At the DFT (PBEsol) level, ordered Ag2AuTa0.5Nb0.5Se4 (P-4m2) shows an E_form of -0.4 eV/atom.
According to PET-OMAD-S (machine-learned potential), ordered Ta0.2Nb0.8 (I4/mmm) has an E_form of 0.0 eV/atom.
At the HSE06 hybrid DFT level, L12 MnNi3 (Pm-3m) shows a lowest optical-branch frequency at the BZ center (negative for an imaginary mode) of 207.1 cm^-1.
According to HSE06 hybrid DFT, ordered Hf0.75Ti0.25O2 (Immm) has a theoretical energy gap of 4.2 eV.
At the PET-MAD-S 1.6 (machine-learned potential) level, Al5B2P2Sb5 (R3m) shows a G_VRH of 33.56 GPa, a VRH Young's modulus of 85.92 GPa, a C11 of 102.3 GPa, a C12 of 45.00 GPa, a C13 of 36.09 GPa and a C33 of 152.3 GPa.
According to vdW-DF2, InGa3P2As2 (P3m1) (at 1 GPa) has a lowest optical-branch frequency at the BZ center (negative for an imaginary mode) of 41.70 cm^-1.
According to r2SCAN meta-GGA, MnNiO2 (Cmmm) (remark: doubtful) has an electronic DOS in a window of about ±0.2 eV centered on the Fermi energy of 0.397 states/eV per atom, a spin polarization ratio near the Fermi energy of 30.33 % and a largest atomic spin magnetic moment of 4.310 μB.
At the r2SCAN meta-GGA level, Co3Al2Ge (Cmmm) (using the Co3Ga2Ge cell parameters) shows a lowest optical-branch frequency at the BZ center (negative for an imaginary mode) of 131.0 cm^-1.